BaWS₄ in Pnma, orthorhombic was studied in r2SCAN, where its ρ_calc equals 4.37 g/cm^3, its E_hull (compound itself excluded from the hull) equals 37 meV per atom and its cohesive energy equals 4.89 eV/atom.